Relaxed structures from a DFT study of these cases:
- an O vacancy with added S near the interface of monoclinic HfO2(001) on amorphous SiO2
- an O vacancy near the interface of monoclinic HfO2(001) on amorphous SiO2

They can include metastable forms and reference structures, such as a clean host or a free molecule. Learned potentials proposed many of the starting structures, and made any amorphous part.

A periodic cell (Hf50O177SSi39, charge +3, net moment 1 μB), relaxed in r2SCAN:
267
Lattice="11.4649 0 0 0.1224 11.5557 0 0 0 26.6217" pbc="T T T"
O 0.536 4.064 0.034
O 10.483 1.823 0.083
O 2.887 8.626 0.084
O 7.937 8.834 0.107
O 3.438 11.301 0.089
O 1.181 6.723 0.198
O 6.12 4.143 0.291
O 2.784 2.272 0.518
O 9.65 5.278 0.535
O 0.594 9.294 0.498
O 7.446 0.229 0.631
Hf 5.673 11.381 0.641
O 5.47 6.976 0.759
Hf 3.554 6.759 0.908
Hf 9.999 9.002 0.943
Hf 0.776 2.219 1.187
Hf 7.742 4.483 1.2
Hf 9.125 0.773 1.371
Hf 4.704 3.172 1.361
Hf 2.399 10.079 1.53
Hf 0.134 5.571 1.551
Hf 6.826 7.985 1.652
O 1.178 0.29 1.774
O 8.285 2.674 1.793
O 3.587 4.883 1.755
O 5.83 9.707 1.881
O 10.637 7.345 2.003
O 5.466 1.442 2.375
O 7.751 6.151 2.45
O 10.13 10.68 2.401
O 0.911 3.757 2.533
O 3.281 8.335 2.575
O 10.807 1.74 2.723
O 8.611 8.659 2.719
O 6.289 4.022 2.807
O 1.653 6.261 2.839
O 3.841 10.952 2.786
O 10.331 5.103 3.233
O 8.147 0.547 3.29
O 3.537 2.835 3.25
O 1.245 9.714 3.292
O 5.896 7.566 3.502
Hf 7.127 2.274 3.639
Hf 0.322 11.533 3.62
Hf 2.611 4.599 3.67
Hf 9.493 6.949 3.672
Hf 4.823 9.322 3.721
Hf 3.967 1.03 4.008
Hf 10.852 3.334 4.114
Hf 6.315 5.672 4.13
Hf 1.767 7.908 4.115
Hf 8.666 10.286 4.067
O 1.928 0.77 4.412
O 6.648 10.024 4.446
O 8.842 3.038 4.486
O 4.314 5.387 4.473
O 11.22 7.54 4.577
O 5.858 1.28 5.046
O 1.296 3.596 5.109
O 8.207 5.904 5.107
O 10.545 10.512 5.055
O 3.646 8.207 5.179
O 11.128 1.441 5.319
O 6.572 3.75 5.371
O 2.05 6.038 5.431
O 8.932 8.356 5.38
O 4.348 10.676 5.357
O 3.589 1.986 5.948
O 8.277 11.263 5.943
O 10.488 4.361 5.968
O 1.371 8.906 5.987
O 5.959 6.546 6.076
Hf 1.581 1.699 6.246
Hf 8.464 4.049 6.291
Hf 3.937 6.33 6.338
Hf 10.845 8.595 6.315
Hf 6.274 10.947 6.251
Hf 9.901 0.404 6.667
Hf 5.321 2.715 6.688
Hf 0.753 5.03 6.748
Hf 3.117 9.615 6.742
Hf 7.701 7.323 6.752
O 2.087 11.372 7.036
O 8.951 2.223 7.106
O 4.314 4.48 7.133
O 6.685 9.09 7.094
O 11.307 6.825 7.255
O 6.221 1.017 7.676
O 1.642 3.334 7.736
O 10.89 10.263 7.656
O 8.564 5.651 7.764
O 4.006 7.912 7.813
O 0.088 1.278 7.928
O 4.769 10.504 7.924
O 6.997 3.625 7.967
O 9.356 8.178 8.047
O 2.432 5.907 8.05
O 8.872 0.104 8.539
O 4.342 2.409 8.604
O 11.174 4.71 8.667
O 6.654 7.035 8.742
O 2.054 9.261 8.668
Hf 7.904 1.874 8.846
Hf 1.063 11.084 8.842
Hf 3.295 4.11 8.925
Hf 5.687 8.809 8.898
Hf 10.223 6.485 9.04
Hf 4.731 0.539 9.265
Hf 0.126 2.843 9.341
Hf 9.411 9.838 9.29
Hf 7.057 5.174 9.385
Hf 2.476 7.401 9.401
O 2.72 0.342 9.567
O 7.429 9.641 9.639
O 9.6 2.46 9.847
O 5.028 4.866 9.849
O 0.49 7.226 9.993
O 11.252 10.035 10.231
O 6.617 0.817 10.288
O 2.036 2.978 10.348
O 8.909 5.36 10.357
O 0.41 0.979 10.501
O 7.282 3.273 10.517
O 4.299 7.682 10.534
O 5.184 10.204 10.487
O 2.706 5.465 10.62
O 9.498 7.899 10.837
O 4.337 1.427 11.175
O 9.039 10.91 11.162
O 11.228 3.771 11.268
Hf 2.325 1.122 11.443
S 2.02 10.029 11.401
Hf 9.184 3.658 11.544
Hf 7.138 10.632 11.464
O 6.625 5.971 11.566
Hf 4.618 5.743 11.652
Hf 6.142 2.21 11.825
Hf 11.332 8.236 11.82
Hf 10.664 0.035 11.874
Hf 1.556 4.381 12.012
O 6.809 8.642 12.075
Hf 4.785 9.047 12.158
Hf 8.217 6.997 12.331
O 3.242 10.572 12.276
O 4.911 3.788 12.523
O 1.616 7.41 12.492
O 9.707 1.678 12.843
O 10.951 9.889 12.781
O 7.288 0.739 12.859
O 2.52 2.74 12.888
O 7.655 3.12 13.031
O 9.283 5.101 12.984
O 0.888 0.594 13.099
O 3.049 5.379 13.194
O 4.178 7.477 13.208
O 5.649 10.614 13.162
O 10.407 7.202 13.293
O 0.455 5.049 13.479
Si 3.956 2.994 13.622
Si 2.661 6.918 13.611
O 4.803 1.563 13.698
Si 8.303 1.767 13.684
Si 10.515 5.67 13.916
O 7.942 7.16 14.257
O 1.616 9.87 14.313
Si 5.131 0.064 14.374
Si 0.917 11.346 14.521
O 3.84 3.557 15.073
O 2.241 7.417 15.089
O 4.012 10.951 15.105
O 10.856 11.166 15.074
O 8.233 1.766 15.297
O 8.97 9.257 15.432
O 6.241 0.28 15.479
O 10.355 5.32 15.476
Si 1.59 8.834 15.579
O 1.663 0.491 15.702
Si 8.227 7.821 15.714
O 11.498 8.745 15.97
Si 10.341 9.899 15.997
Si 6.939 1.479 16.31
O 6.002 2.81 16.387
O 6.797 7.974 16.406
Si 2.981 11.131 16.351
Si 4.602 3.649 16.506
O 4.779 5.23 16.733
O 2.444 9.632 16.718
O 9.1 7 16.821
Si 10.263 5.889 17.013
O 0.203 6.565 17.436
O 3.561 3.015 17.542
O 10.133 10.421 17.483
O 3.523 0.368 17.567
O 4.605 7.786 17.629
O 7.218 0.897 17.78
Si 6.109 8.401 17.798
Si 4.228 6.225 17.907
O 6.353 9.989 17.861
O 2.648 6.061 18.077
O 9.982 4.778 18.186
Si 3.119 1.723 18.399
O 1.537 1.683 18.668
Si 1.213 6.426 18.7
Si 7.03 11.156 18.762
Si 10.043 10.651 19.079
O 5.013 5.72 19.22
O 6.681 7.755 19.182
O 10.746 0.427 19.424
O 8.458 10.761 19.422
O 1.313 7.796 19.527
Si 10.713 4.442 19.645
O 3.991 1.78 19.732
O 0.648 5.257 19.655
Si 0.401 1.512 19.825
O 11.053 2.894 19.896
O 10.739 9.426 19.877
O 5.911 11.401 19.889
Si 6.17 6.481 20.05
O 7.41 5.501 20.317
O 1.803 10.184 20.435
Si 0.723 8.964 20.454
Si 4.809 0.811 20.729
O 9.814 4.888 20.913
O 1.174 1.059 21.197
Si 8.348 5.028 21.549
O 5.477 6.844 21.479
O 3.655 0.028 21.584
O 5.855 1.707 21.552
Si 2.171 11.282 21.587
O 5.244 4.2 21.957
O 0.557 8.492 22.003
O 7.771 3.603 22.13
Si 6.271 3.016 22.374
Si 5.041 5.701 22.541
O 8.315 6.176 22.719
O 1.672 10.635 23.015
O 3.545 5.81 23.081
Si 0.738 9.325 23.378
O 6.081 2.514 23.918
O 5.992 5.811 23.851
Si 7.388 6.573 24
O 10.759 9.76 23.951
O 10.139 0.669 24.308
O 1.697 4.685 24.341
O 7.119 8.139 24.262
O 11.239 2.965 24.392
Si 3.215 5.158 24.53
O 8.269 10.407 24.497
O 3.543 1.407 24.579
O 1.344 8.397 24.569
O 10.69 5.475 24.75
Si 9.805 10.741 24.782
Si 4.814 2.422 24.889
O 4.112 3.866 24.949
Si 0.326 4.341 25.038
Si 11.09 1.593 25.179
O 8.117 5.992 25.346
Si 7.272 9.393 25.277
O 1.126 1.068 25.68
O 3.456 6.208 25.685
O 5.932 10.169 25.708
Si 9.672 6.184 25.773
Si 2.764 1.075 25.961
O 10.132 7.694 26.009
Si 1.388 8.203 26.163
O 5.215 1.803 26.367
O 9.969 10.753 26.413

A periodic cell (Hf50O177SSi39, charge +6), relaxed in r2SCAN:
267
Lattice="11.4649 0 0 0.1224 11.5557 0 0 0 26.6217" pbc="T T T"
O 0.533 4.061 0.008
O 2.898 8.621 0.037
O 10.496 1.821 0.073
O 7.967 8.86 0.109
O 3.434 11.296 0.064
O 1.177 6.729 0.157
O 6.139 4.132 0.267
O 0.616 9.301 0.439
O 2.799 2.26 0.491
O 7.454 0.238 0.649
O 9.681 5.292 0.554
Hf 5.683 11.381 0.612
O 5.51 6.975 0.727
Hf 3.591 6.775 0.853
Hf 10.037 9.007 0.93
Hf 0.799 2.221 1.144
Hf 7.764 4.482 1.166
Hf 4.719 3.166 1.309
Hf 9.148 0.765 1.357
Hf 0.156 5.58 1.504
Hf 2.404 10.072 1.475
Hf 6.868 7.979 1.617
O 3.614 4.891 1.715
O 1.179 0.276 1.761
O 8.317 2.677 1.793
O 5.868 9.7 1.874
O 10.731 7.393 2.082
O 5.499 1.455 2.376
O 7.796 6.15 2.445
O 10.159 10.677 2.444
O 0.928 3.771 2.495
O 3.295 8.345 2.547
O 10.837 1.741 2.714
O 8.642 8.652 2.719
O 6.325 4.027 2.783
O 1.68 6.269 2.794
O 3.861 10.949 2.751
O 3.533 2.817 3.186
O 10.338 5.095 3.199
O 8.178 0.536 3.305
O 1.226 9.682 3.259
O 5.914 7.551 3.469
Hf 7.159 2.267 3.602
Hf 2.649 4.598 3.567
Hf 0.35 11.523 3.585
Hf 9.531 6.939 3.663
Hf 4.858 9.313 3.658
Hf 4.015 1.033 3.948
Hf 10.852 3.342 4.054
Hf 6.366 5.667 4.079
Hf 1.784 7.894 4.064
Hf 8.697 10.269 4.066
O 1.961 0.771 4.362
O 4.361 5.343 4.423
O 8.879 3.018 4.501
O 6.694 9.995 4.452
O 11.25 7.374 4.781
O 5.904 1.253 5.039
O 1.304 3.591 5.062
O 8.23 5.896 5.11
O 3.664 8.18 5.135
O 10.602 10.455 5.169
O 11.135 1.409 5.33
O 4.401 10.672 5.324
O 6.617 3.728 5.354
O 2.08 6.016 5.355
O 8.966 8.368 5.357
O 3.628 2.026 5.874
O 10.512 4.441 5.919
O 1.4 8.977 5.913
O 5.982 6.561 6.034
O 8.317 11.248 5.971
Hf 1.622 1.739 6.141
Hf 3.993 6.258 6.236
Hf 6.314 10.921 6.234
Hf 8.499 4.042 6.264
Hf 10.888 8.662 6.299
Hf 5.375 2.667 6.642
Hf 0.842 4.944 6.646
Hf 3.182 9.605 6.633
Hf 9.908 0.407 6.72
Hf 7.712 7.334 6.713
O 2.202 11.453 6.978
O 8.999 2.212 7.146
O 4.441 4.44 7.098
O 6.686 9.087 7.135
O 6.233 0.971 7.699
O 1.661 3.304 7.652
O 2.507 5.717 7.837
O 8.616 5.664 7.766
O 0.347 7.139 7.822
O 3.927 7.842 7.79
O 0.095 1.292 7.943
O 9.384 8.132 7.929
O 10.944 10.238 7.887
O 7.045 3.613 7.96
O 4.738 10.46 7.969
O 11.109 4.636 8.519
O 2.075 9.338 8.455
O 8.852 0.065 8.613
O 4.35 2.357 8.585
O 6.67 7.026 8.714
Hf 1.216 11.18 8.665
Hf 3.372 4.097 8.834
Hf 7.879 1.848 8.852
Hf 2.136 7.363 8.894
Hf 5.629 8.753 8.937
Hf 10.194 6.424 9.052
Hf 4.728 0.507 9.284
Hf 11.46 2.855 9.304
Hf 9.351 9.709 9.286
Hf 7.065 5.166 9.357
O 2.685 0.398 9.638
O 7.454 9.527 9.74
O 5.071 4.872 9.792
O 9.534 2.444 9.904
O 6.608 0.815 10.342
O 1.908 3.054 10.268
O 8.912 5.383 10.377
O 2.769 5.542 10.428
O 10.1 8.111 10.44
O 7.241 3.292 10.536
O 5.26 10.239 10.542
O 0.273 0.798 10.62
O 0.322 6.159 10.57
O 4.518 7.764 10.587
O 1.578 8.357 10.659
S 1.513 9.833 10.987
O 4.264 1.44 11.196
O 9.24 10.719 11.297
Hf 2.268 1.366 11.422
O 11.15 3.603 11.354
Hf 4.562 5.845 11.54
Hf 7.173 10.638 11.518
Hf 9.095 3.709 11.57
O 6.594 5.99 11.623
Hf 1.391 4.656 11.743
Hf 6.062 2.25 11.844
O 2.745 10.19 11.773
O 0.287 9.807 11.935
Hf 11.428 7.532 11.98
Hf 10.603 0.221 12.161
Hf 4.642 9.113 12.166
O 6.805 8.772 12.335
O 4.856 3.89 12.436
O 2.432 2.936 12.799
Hf 7.856 7.023 12.757
O 7.287 0.697 12.887
O 1.683 7.694 12.924
O 9.651 1.774 12.993
O 1.01 0.558 13.11
O 7.539 3.111 13.057
O 9.1 5.086 13.092
O 2.917 5.465 13.07
O 0.211 5.599 13.145
O 5.284 10.777 13.146
O 4.309 7.446 13.252
O 9.927 7.34 13.36
Si 3.858 3.205 13.565
O 4.734 1.761 13.678
Si 8.188 1.796 13.759
Si 2.808 6.949 13.772
Si 10.286 5.767 13.963
O 1.782 9.84 14.338
Si 4.922 0.253 14.39
O 10.807 10.85 14.498
Si 0.982 11.242 14.492
O 7.605 6.897 14.618
O 3.762 3.77 15.022
O 3.728 11.385 15.155
O 2.497 7.406 15.296
O 6.108 0.359 15.435
O 8.155 1.782 15.352
O 8.966 9.034 15.369
O 10.398 5.349 15.486
Si 1.716 8.806 15.634
O 0.106 8.679 15.821
Si 10.345 9.759 15.789
O 1.278 0.37 15.884
Si 8.132 7.725 15.943
Si 6.803 1.548 16.309
O 5.919 2.905 16.285
Si 4.543 3.77 16.466
Si 2.79 11.244 16.49
O 6.794 8.094 16.661
O 4.773 5.332 16.751
O 2.459 9.674 16.788
O 9.076 6.9 16.948
Si 10.284 5.829 17.091
O 10.228 10.521 17.174
O 3.53 3.083 17.489
O 0.212 6.532 17.475
O 3.322 0.456 17.699
O 4.518 7.863 17.713
O 7.067 1.009 17.779
O 6.136 10.143 17.901
Si 4.221 6.279 17.97
Si 5.973 8.548 17.968
O 2.655 6.019 18.142
O 10 4.69 18.207
Si 3.087 1.886 18.474
Si 6.988 11.241 18.747
O 1.519 1.972 18.775
Si 1.216 6.365 18.759
Si 10.095 10.694 18.818
O 8.498 10.775 19.125
O 10.809 0.456 19.18
O 5.06 5.801 19.252
O 6.561 7.964 19.357
O 1.289 7.737 19.571
O 10.774 9.451 19.6
O 4.069 1.889 19.726
Si 10.688 4.407 19.711
O 0.654 5.164 19.67
Si 0.348 1.549 19.825
O 10.9 2.853 20.029
O 6.012 11.493 19.988
Si 6.149 6.6 20.142
O 7.428 5.664 20.368
Si 0.673 8.98 20.374
O 1.791 10.162 20.378
Si 4.813 0.873 20.75
O 9.81 4.98 20.932
O 1.083 1 21.173
O 3.611 0.061 21.502
Si 2.142 11.259 21.536
Si 8.345 5.093 21.575
O 5.436 6.91 21.564
O 5.796 1.741 21.662
O 0.393 8.577 21.928
O 5.262 4.251 21.959
O 7.774 3.642 22.091
Si 6.282 3.071 22.396
Si 5.024 5.727 22.581
O 8.314 6.174 22.804
O 1.672 10.605 22.971
O 3.516 5.789 23.082
Si 0.704 9.325 23.332
O 5.958 5.816 23.91
O 6.126 2.612 23.962
O 10.768 9.758 24.006
Si 7.36 6.562 24.059
O 10.131 0.669 24.306
O 1.673 4.684 24.325
O 7.118 8.133 24.295
O 11.211 2.969 24.368
Si 3.192 5.135 24.522
O 1.339 8.366 24.497
O 8.269 10.421 24.508
O 3.582 1.394 24.552
O 10.659 5.475 24.74
Si 9.804 10.751 24.794
Si 4.833 2.433 24.878
O 4.076 3.849 24.994
Si 0.301 4.341 25.009
Si 11.088 1.599 25.155
Si 7.282 9.4 25.276
O 8.088 5.993 25.425
O 1.134 1.088 25.656
O 3.449 6.204 25.662
O 5.937 10.165 25.712
Si 9.664 6.179 25.778
Si 2.777 1.071 25.918
O 10.137 7.68 26.045
Si 1.401 8.197 26.093
O 5.229 1.79 26.357
O 9.968 10.771 26.439

A periodic cell (Hf50O177SSi39, charge +6), relaxed in r2SCAN:
267
Lattice="11.4649 0 0 0.1224 11.5557 0 0 0 26.6217" pbc="T T T"
O 0.533 4.069 0.013
O 10.464 1.836 0.063
O 2.894 8.623 0.072
O 7.936 8.844 0.083
O 3.412 11.293 0.075
O 1.194 6.731 0.195
O 6.077 4.128 0.266
O 2.767 2.264 0.492
O 9.655 5.275 0.549
O 0.598 9.299 0.474
O 7.426 0.239 0.614
Hf 5.66 11.37 0.559
O 5.496 6.95 0.726
Hf 3.574 6.756 0.84
Hf 9.999 9.007 0.898
Hf 7.71 4.504 1.148
Hf 0.761 2.229 1.15
Hf 9.113 0.778 1.327
Hf 4.664 3.162 1.303
Hf 0.126 5.582 1.516
Hf 2.385 10.076 1.504
Hf 6.835 7.984 1.604
O 1.173 0.295 1.781
O 8.26 2.696 1.772
O 3.571 4.899 1.757
O 5.815 9.697 1.849
O 10.64 7.362 2.007
O 5.449 1.473 2.364
O 7.753 6.157 2.439
O 10.124 10.692 2.391
O 0.892 3.771 2.517
O 3.265 8.335 2.577
O 10.799 1.752 2.714
O 8.601 8.668 2.694
O 6.269 4.052 2.787
O 3.829 10.954 2.768
O 1.618 6.269 2.861
O 3.471 2.816 3.21
O 10.326 5.118 3.24
O 8.132 0.555 3.263
O 1.235 9.709 3.303
O 5.878 7.556 3.471
Hf 7.115 2.287 3.574
Hf 2.594 4.598 3.62
Hf 9.485 6.955 3.634
Hf 0.309 11.528 3.583
Hf 4.83 9.315 3.653
Hf 3.964 1.038 3.954
Hf 8.66 10.292 4.014
Hf 10.838 3.347 4.079
Hf 6.294 5.677 4.1
Hf 1.758 7.904 4.099
O 6.644 10.023 4.43
O 1.928 0.704 4.461
O 8.832 3.04 4.481
O 4.284 5.373 4.509
O 11.216 7.567 4.588
O 5.843 1.276 5.027
O 1.286 3.578 5.117
O 8.161 5.916 5.107
O 10.527 10.511 5.052
O 3.657 8.197 5.192
O 11.129 1.45 5.323
O 4.355 10.687 5.316
O 6.551 3.746 5.358
O 2.02 6.048 5.438
O 8.907 8.362 5.364
O 3.576 1.998 5.915
O 8.264 11.288 5.904
O 10.469 4.392 5.956
O 5.908 6.588 6.085
O 1.387 8.929 6.085
Hf 1.585 1.71 6.203
Hf 8.448 4.058 6.247
Hf 6.288 10.974 6.208
Hf 3.902 6.315 6.31
Hf 10.831 8.62 6.283
Hf 9.868 0.429 6.61
Hf 5.323 2.684 6.647
Hf 3.181 9.68 6.627
Hf 0.73 5.039 6.725
Hf 7.673 7.341 6.711
O 8.95 2.254 7.111
O 4.329 4.458 7.14
O 6.629 9.099 7.089
O 2.1 11.334 7.199
O 11.309 6.851 7.276
O 6.212 1.026 7.674
O 1.602 3.338 7.745
O 10.908 10.299 7.657
O 8.536 5.685 7.772
O 4.736 10.527 7.922
O 0.047 1.321 7.96
O 6.983 3.631 7.962
O 2.45 5.864 8.037
O 3.705 8.103 8.007
O 9.333 8.213 8.011
O 8.837 0.129 8.458
O 4.226 2.302 8.563
O 11.142 4.74 8.67
O 6.548 7.019 8.747
Hf 7.875 1.887 8.825
Hf 3.285 4.043 8.853
Hf 5.668 8.832 8.886
Hf 0.921 11.25 8.874
Hf 10.193 6.516 9.001
Hf 9.372 9.895 9.222
Hf 4.662 0.496 9.303
Hf 7.075 5.173 9.349
Hf 0.064 2.911 9.359
Hf 2.487 7.163 9.564
O 7.409 9.667 9.607
O 2.632 0.147 9.775
O 9.575 2.478 9.88
O 5.035 4.765 9.862
O 0.483 7.202 10.06
O 11.215 10.085 10.214
O 6.531 0.844 10.274
O 2.333 9.183 10.264
O 2.002 2.965 10.356
O 8.9 5.388 10.365
O 0.361 0.999 10.527
O 7.267 3.286 10.527
O 5.209 10.131 10.536
O 2.685 5.397 10.583
O 4.368 7.519 10.741
O 9.436 7.962 10.768
O 8.993 11.111 10.995
O 4.277 1.433 11.205
O 11.225 3.78 11.309
Hf 2.278 1.244 11.449
Hf 7.14 10.693 11.43
Hf 9.149 3.694 11.572
Hf 4.71 5.627 11.625
O 6.655 5.967 11.643
Hf 11.1 8.407 11.741
S 2.054 9.449 11.735
Hf 6.117 2.23 11.833
Hf 10.534 0.148 11.906
Hf 1.541 4.394 12.039
O 7.028 8.684 12.106
O 2.018 7.913 12.34
Hf 5.047 8.889 12.254
O 3.233 10.135 12.305
Hf 8.255 6.986 12.397
O 4.859 3.745 12.586
O 10.595 9.966 12.749
O 7.285 0.794 12.842
O 9.679 1.768 12.899
O 0.927 0.474 12.993
O 2.469 2.794 12.952
O 7.609 3.178 13.042
O 9.348 5.123 13.015
O 3.039 5.622 13.052
O 5.663 10.625 13.128
O 10.445 7.27 13.243
O 0.53 5.265 13.42
O 4.356 7.641 13.604
O 4.715 1.501 13.738
Si 8.254 1.834 13.73
Si 3.926 2.941 13.701
Si 2.853 7.081 13.707
Si 10.559 5.755 13.939
O 8.009 7.179 14.293
O 1.468 9.811 14.265
Si 5.115 0.003 14.397
Si 0.891 11.335 14.488
O 2.039 7.413 15.028
O 10.827 11.231 15.026
O 3.796 3.63 15.084
O 4.011 10.819 15.084
O 8.178 1.8 15.327
O 6.232 0.263 15.474
O 10.444 5.416 15.487
O 8.884 9.349 15.484
O 1.706 0.474 15.597
Si 1.445 8.836 15.599
Si 8.228 7.868 15.769
O 11.366 8.804 15.988
Si 10.26 10.012 16.017
Si 6.883 1.471 16.346
Si 2.978 11.092 16.32
O 5.924 2.781 16.377
O 6.778 7.937 16.415
Si 4.55 3.653 16.546
O 2.357 9.623 16.68
O 4.768 5.223 16.773
O 9.142 7.061 16.836
Si 10.316 5.965 17.051
O 3.526 0.349 17.505
O 3.484 2.988 17.529
O 0.254 6.653 17.456
O 10.133 10.612 17.473
O 4.594 7.788 17.645
O 7.168 0.894 17.805
Si 6.1 8.397 17.814
O 6.354 9.984 17.835
Si 4.237 6.226 17.956
O 2.66 6.052 18.107
O 10.028 4.843 18.196
Si 3.094 1.675 18.39
O 1.52 1.566 18.665
Si 1.249 6.485 18.741
Si 7.008 11.132 18.782
Si 10.033 10.703 19.098
O 6.692 7.767 19.19
O 5.042 5.727 19.251
O 8.443 10.742 19.421
O 10.691 0.472 19.544
O 1.397 7.869 19.529
O 4 1.734 19.693
Si 10.746 4.488 19.666
O 0.648 5.351 19.705
O 10.768 9.439 19.788
Si 0.403 1.526 19.861
O 11.132 2.948 19.855
O 5.882 11.336 19.904
Si 6.204 6.494 20.075
O 7.448 5.521 20.338
Si 0.74 9.02 20.433
O 1.792 10.26 20.443
Si 4.809 0.791 20.728
O 9.836 4.876 20.939
O 1.186 1.12 21.24
O 5.878 1.702 21.502
O 5.514 6.853 21.505
O 3.655 0.06 21.622
Si 8.368 5.01 21.567
Si 2.17 11.331 21.616
O 5.26 4.195 21.929
O 0.537 8.543 21.977
O 7.783 3.581 22.125
Si 6.28 3.002 22.34
Si 5.052 5.687 22.528
O 8.329 6.126 22.772
O 3.545 5.787 23.043
O 1.664 10.663 23.036
Si 0.738 9.343 23.365
O 6.055 2.492 23.882
O 5.973 5.773 23.867
Si 7.37 6.526 24.019
O 10.765 9.757 23.977
O 10.111 0.675 24.29
O 1.672 4.718 24.316
O 7.12 8.099 24.261
O 11.242 2.961 24.367
O 3.514 1.379 24.549
Si 3.204 5.14 24.483
O 1.349 8.393 24.546
O 8.259 10.398 24.473
O 10.655 5.46 24.742
Si 4.786 2.4 24.84
Si 9.79 10.746 24.759
O 4.07 3.836 24.939
Si 0.312 4.342 25.008
Si 11.069 1.595 25.15
Si 7.27 9.373 25.235
O 8.079 5.966 25.404
O 3.463 6.189 25.647
O 1.096 1.065 25.686
O 5.923 10.145 25.671
Si 9.652 6.165 25.771
Si 2.738 1.062 25.93
O 10.122 7.673 26.013
Si 1.395 8.205 26.133
O 5.189 1.781 26.331
O 9.947 10.769 26.403
